According to r2SCAN shifted to the HSE06 gap, Tl3ScF6 in Fm-3m has a direct absorption edge (α = 10 μm⁻¹) of 4.42 eV, an α at 589 nm (direct transitions only) of 0.00 per μm and a η_max of an ideal 0.5 μm thick solar cell (direct transitions only) of 0.0 %. At the r2SCAN+U shifted to the HSE06 gap level, WO2F in C2/c shows a direct absorption edge (α = 10 μm⁻¹) of 1.71 eV and a η_max of an ideal 0.5 μm thick solar cell (direct transitions only) of 0.1 %.